Q: What does r2SCAN meta-GGA give for SrCuZrS3 (Cmcm)?
A: The μ_0M_s is 0.044 T and the spin polarization ratio at the Fermi level is 64 %.